Simulation summary

compound  space group  case  theory  remark  result
Rb2CoCl4  Pnma  (101) surface, ending in 2 Cl over Rb, from the bulk band edges  hybrid DFT (HSE06)  -  ionisation energy 6.85 eV
tetragonal Sr$_{2}$TiO$_{3}$F$_{2}$  P4/nmm  substitutional N on the O site (N$_{O}$), 4f site at (0.75, 0.25, 0.29)  r²SCAN with HSE06 band edges  further charges may be stable  N$_{unpaired}$ (q = 0) 1; N$_{unpaired}$ (q = -1) 0.00